First-principles data

We ran DFT (PBEsol) on rhombohedral GeSe (R3m) (+2% biaxial strain in the (0001) plane, other dimensions held) and found that its average electron effective mass is 0.13 m₀. When ordered Sn0.25Si0.75C (Amm2) (+1.6% uniaxial strain parallel to [100]) is calculated with DFT (LDA), the average electron effective mass is 0.29 m₀. When Al4ZnMgO8 (F-43m) is calculated with DFT (PBEsol), the average electron effective mass is 0.36 m₀. We ran DFT (PBEsol) on ScLaO3 (P3m1) and found that its average electron effective mass is 1.02 m₀.